First-principles data

Th$_{3}$NpO$_{4}$Se$_{4}$ (I4mm, #107); r2SCAN (remark: doubtful: it includes the strain energy of another functional's geometry); energy of mixing from NpOSe and ThOSe in the P4/nmm structure: 17.06 meV/atom